DFT results

compound & space group & method & remark & energy of mixing from K and Na in the Im-3m structure [meV/atom] \\
\hline
cubic ordered K0.25Na0.75 & Fm-3m, #225 & DFT-PBE & doubtful & 8.035 \\